Simulation summary

Crystal  Symmetry  Functional  Formation energy [eV per atom]
Ac2MnO5  Pnma  r2SCAN+rVV10  -3.21